Calculated properties

compound	system	theory	remark	binding energy Eb of the tungsten 4f7/2 level with respect to the Fermi energy after calibration to one experimental line [eV]	W 4f7/2 CLS relative to the substrate component [eV]
bare W(110) slab	surface W atom (bonded to 10 W, and to 2 C of the adsorbate; 0.2 Å above the adsorbate-free surface's top heavy atom) beside reacted tricarbonyl(2,3-dimethylbutadiene)ruthenium (split into C8H10O2Ru (on W) and CO (on W)), coverage 0.88 per nm²	RPBE ΔSCF on r2SCAN+rVV10 geometries	its lab check passed, but had no case like this; other products may be lower	31.23	-0.16